Task: estimate the r2SCAN result for Si substituting for Al at the Σ11 (113)[1-10] symmetric tilt grain boundary in L12 Al3Sc (substituting for Al 2.5 Å from the boundary plane, one solute atom per 1.11 nm²) (remark: not checked against measurements).
Answer: segregation energy from a substitutional site in bulk Al3Sc (negative if bound) -0.16 eV